compound & space group & system & theory & remark & core-level In 3d binding-energy shift (relative to the same site in the perfect crystal) [eV] & core-level In 3d binding-energy shift (relative to the mean over In's sites in the perfect crystal) [eV] & initial-state part of the In 3d shift (relative to the same site in the perfect crystal) [eV] & final-state (screening) part of the In 3d shift (relative to the same site in the perfect crystal) [eV] \\
\hline
ZnGaInO$_4$ & P2/m, #10 & substitutional Sn on the In site, Ga and Zn ordered in rows, charge +1, on the In site with 6 O at 2.17 to 2.23 Å, atom: In with 6 O at 2.15 to 2.21 Å, 3.3 Å from the defect & r²SCAN ΔSCF & such values missed their lab check, which had only other elements & 0.43 & 0.41 & 0.43 & 0.00 \\